Simulation summary

HfCo7 [P-6m2, hexagonal]; MACE-MPA-0 (machine-learned potential); formation energy per atom -0.03 eV atom⁻¹
Rb2Ag2HfSe4 [C222]; AK13; optical absorption threshold at 10 per micron 3.474 eV; optical reflectance for 589 nm light 14.55 %; real refractive index (589 nm) 2.233; absorption index k at 589 nm 0.000; real refractive index (193 nm) 1.774; absorption index k at 193 nm 0.932
stannite CZSiS, biaxial ε∥ = -0.8%, (110) plane; HSE06; calculated VBM–CBM gap 2.54 eV [expt.: unstrained Cu2ZnSiS4 (α, orthorhombic): band gap = 3.04 eV]
cotunnite hafnium(IV) oxide, biaxial ε∥ = +1.5%, (001) plane; r2SCAN; lattice constant a 5.601 Å; unit-cell edge length b 3.349 Å; lattice parameter c 6.359 Å; theoretical density 11.72 g/cm³; mean nearest-neighbor separation 2.120 Å; minimum first-shell distance around Hf 2.118 Å [expt.: unstrained HfO2 (phase not stated): density = 10.2 g/cm³]
BaSrLaFeO6 [F-43m, cubic]; WC (remark: not the ground state); max. atomic spin moment ms 2.358 μ_B
LaYSbAs [R3m, rhombohedral]; WC; D(E) averaged from about 0.2 eV below to about 0.2 eV above EF 0.150 states/eV per atom
α-plumbous oxide [P4/nmm, tetragonal], uniaxially strained by +2% along [100], zero transverse strain; r²SCAN+rVV10; total energy per atom referenced to zero strain 1.817 meV atom⁻¹; uniaxial tensile stress (negative in compression) 1.444 GPa
Ni4RhAl5 [P4/mmm, tetragonal]; PET-OMat-S (machine-learned potential); V/N 12.3 Å^3/atom
CuNiO2 [R-3m, rhombohedral]; HSE06; calculated VBM–CBM gap 0.00 eV [expt.: CuNiO2 (phase not stated): band gap = 2.4 eV (sol-gel film on p-Si)]
XeC2O4F2 [P-1, triclinic], lattice parameters set to XeN2O4F2 values; r²SCAN+D3(BJ); calculated direct band gap 4.014 eV
CsTiI3 [P63/mmc, hexagonal]; PBEsol; lattice constant a 8.196 Å; lattice parameter c 6.290 Å; theoretical density 5.096 g/cm³; mean nearest-neighbor separation 3.056 Å
Cu8Ge [I4/mmm, tetragonal]; PET-OMat-S (machine-learned potential); bulk modulus B 127 GPa
La2Pt3Ag3 [Amm2]; WC; calculated VBM–CBM gap 0.00 eV
Nb2Co3Zn2 [R-3m], spins alternating (10-10) planes; PBEsol; total magnetic moment per atom 0.00 μB/atom
LaHgPb [P63mc, hexagonal]; PBEsol (remark: without LO-TO splitting); highest-frequency Γ mode without LO–TO splitting 131 cm-1
Cd8Cu [C2/m, monoclinic]; PET-OMat-S (machine-learned potential); V/N 21.7 Å^3/atom
Cr2PdCu [P4/mmm]; PBEsol+DMFT; calculated VBM–CBM gap 0.00 eV
In7GaSe4S4 [P3m1, trigonal], ε_[0001] = -1.5%, uniaxial; rev-vdW-DF2; electron band mass 0.09 m_0
LaAgIn5 [P4/mmm, tetragonal], biaxial ε∥ = -2.25%, (001) plane; r2SCAN (remark: doubtful); D(E) averaged from about 0.2 eV below to about 0.2 eV above EF 0.399 states/eV per atom
V4CdO10 [Amm2, orthorhombic], ε_[001] = +1.5%, uniaxial; PBEsol; V/N 14.9 Å^3/atom
Na3Mn2BiO6 [C2, monoclinic], biaxial ε∥ = +0.75%, (001) plane; PBEsol; total magnetic moment per atom 0.00 μB/atom
Mo2Si [P-31m, trigonal], biaxial ε∥ = -0.75%, (0001) plane; PBEsol; V/N 17.2 Å^3/atom
CuB2SiO6 [R-3]; GAM; V/N 8.7 Å^3/atom
LaAuCuGa2 [P4/nmm, tetragonal], biaxial ε∥ = -0.5%, (001) plane; OFR2; D(E) averaged from about 0.2 eV below to about 0.2 eV above EF 0.568 states/eV per atom
Li2PbGeSe4 [I-42m, tetragonal]; PBEsol; bulk modulus B 40 GPa
LuAu2 [P6/mmm, hexagonal], ε_[0001] = +2.4%, uniaxial; OFR2; V/N 20.4 Å^3/atom
elemental tantalum (Ta) [Fd-3m, cubic]; LAK; D(E) averaged from about 0.2 eV below to about 0.2 eV above EF 1.054 states/eV per atom
CaPbY4O8 [F-43m]; PBEsol; bulk modulus B 119 GPa
Ge4SOTe2 [Fmm2, orthorhombic]; HSE06; V/N 27.4 Å^3/atom
WPtS3Se [Pm]; r²SCAN+rVV10; formation energy per atom -0.43 eV atom⁻¹
CsLi2Br3 [P-4m2, tetragonal]; SevenNet-0 (machine-learned potential); shear modulus (VRH average) 8.05 GPa; VRH Young's modulus 20.59 GPa; c11 28.52 GPa; c12 5.86 GPa; c13 11.66 GPa; c33 24.36 GPa
AgNCO [Cm]; rev-vdW-DF2; V/N 14.3 Å^3/atom